Calculated properties

| Compound | Space group | Case | expt. | Method | Remark | γ$_{surf}$ [J/m2] |
|---|---|---|---|---|---|---|
| tetragonal ZrCuSiAs | No. 129 | (100) surface plane, 7.3 Å thick | - | PBEsol | - | 1.80 |
| TiMo2RuN2 | Imm2 | (100) surface, 6.3 Å film | - | PBE | doubtful: it includes the strain energy of another functional's geometry | 1.68 |
| rhombohedral InGa$_4$P$_3$As$_2$ | No. 160 | (11$\bar{2}$0) surface plane, 6.0 Å thick | - | rev-vdW-DF2 | doubtful: it includes the strain energy of another functional's geometry | 0.76 |
| orthorhombic Ni$_4$GeSi | No. 31 | (100) surface plane, 7.5 Å thick | - | PET-MAD-S 1.6 (machine-learned potential) | - | 1.88 |
| HfTiSi4 | F222 | (110) surface, 8.5 Å film | - | r²SCAN | - | 2.20 |
| HT-LCO(11-20) slab | - | film thickness 5.6 Å | - | PBEsol | - | 2.31 |
| zinc-blende AlAs | No. 216 | (110) surface plane, 16.1 Å thick | - | PBE+D3 | doubtful: it includes the strain energy of another functional's geometry | 0.90 |
| tetragonal WGeSi | No. 107 | (110) surface plane, 9.2 Å thick | - | PET-OMat-S (machine-learned potential) | - | 1.72 |
| zinc-blende GaP | F-43m | (110) surface, 5.8 Å film | surface energy = 1.9 J/m² (zinc-blende, (110) face) | LAK | doubtful: it includes the strain energy of another functional's geometry | 0.97 |
| cinnabar-type HgTe | - | (10$\bar{1}$0) surface plane, 9.6 Å thick | - | PBE | - | 0.28 |
| trigonal RuIr$_2$ | No. 164 | (0001) surface plane, 13.4 Å thick | - | PBE | - | 2.02 |
| nantokite (CuCl) | - | (110) surface plane, 3.8 Å thick | - | r²SCAN | - | 0.14 |
| monoclinic Ta$_3$Nb$_2$ | No. 12 | (001) surface plane, 5.1 Å thick | - | LDA | - | 2.81 |
| trigonal ZrTi$_2$N$_3$ | No. 164 | (10$\bar{1}$0) surface plane, 8.0 Å thick | - | SevenNet-0 (machine-learned potential) | - | 2.22 |
| monoclinic TaP$_2$ | No. 12 | (100) surface plane, 15.4 Å thick | - | LAK | doubtful: it includes the strain energy of another functional's geometry | 2.45 |
| tetragonal MgZn$_2$S$_2$Se | No. 119 | (100) surface plane, 8.0 Å thick | - | PBE+D3(BJ) | doubtful: it includes the strain energy of another functional's geometry | 0.71 |